Simulation summary

DFT-PBEsol run on Ag2 As1 Cd2 O8 P1 (Amm2, #38) finished: density = 6.212 g/cm³, mean distance to the nearest neighbour = 1.810 Å, lattice constant a = 6.935 Å, lattice constant b = 5.663 Å, lattice constant c = 9.181 Å, mean distance from P to its 4 nearest neighbours = 1.562 Å
DFT-PBE run on Mo1 W1, (010)-oriented film, approximately 9 Å thick, {110} in cubic notation finished: work function = 4.7 eV
DFT-PBEsol run on zinc-blende InSb (F-43m), (110) surface, 7.0 Å film finished: calculated smallest direct gap = 0.812 eV; vs expt.: bulk InSb (zincblende, F-43m): band gap = 0.18 eV (298 K)
DFT-PBE run on Ga5AlSb5P (Cm) finished: mean distance from Sb to its 4 nearest neighbours = 2.675 Å, mean distance from P to its 4 nearest neighbours = 2.489 Å
DFT-r2SCAN run on Nb1 O8 Sc2 Ta1 (Cm, #8) finished: mean distance from Ta to its 6 nearest neighbours = 1.991 Å, mean distance from Nb to its 6 nearest neighbours = 1.993 Å
MACE-MPA-0+D3(BJ) (machine-learned potential) run on Ba2Sn2Hf3ZrO12 (Cm) finished: energy of formation = -3.1 eV/atom
revPBE+D3(BJ) run on Bi2 S3 Sb2 Se1 Te2 (Cm, #8), 2D form, number of layers: 2 (remark: doubtful) finished: ionization energy = 4.6 eV
GFN1-xTB (tight binding) run on S2 Se2 Ti1 W1, 2D form finished: density of states within about 0.4 eV of the Fermi level = 0.580 states/eV per atom
DFT-PBEsol run on Cd1 Te2 Zn1 (Pm, #6) finished: calculated band gap = 0.8 eV
DFT (LDA) run on Ge1 S1 Se1 Sn1 (P2₁/m, #11) finished: mean electron mass = 0.20 m_e
DFT-PBEsol run on NbCo6Ge6 (P6/mmm), (10-11) surface, 11.2 Å film finished: mean distance to the nearest neighbour = 2.382 Å, distance between the film's outermost nuclei = 10.11 Å, shortest distance between two atoms = 2.262 Å
PBE+D3(BJ) run on Hf2 S1 Se3 (P3m1, #156) finished: lattice constant a = 3.692 Å, lattice constant c = 12.02 Å